According to ωB97M-V/SMD//B3LYP-D4 with 12 explicit outer waters and a learned potential's vibrations, the aqueous conversion of [Ce(C5H8NO2)(H2O)7]²⁺ (capped square antiprismatic, doublet, ligand bound by 1 amine N and 1 carboxyl O) to [Ce(C5H8NO2)(H2O)8]²⁺ (capped square antiprismatic, doublet, ligand bound by 1 carboxyl O) (balanced by liquid water; ligand, in any protonation state: L-prolinate) (remark: not checked against measurements; unsure by about 10 kJ/mol) has a standard Gibbs energy change (ΔG°, 25 °C) of 7.0 kJ mol⁻¹.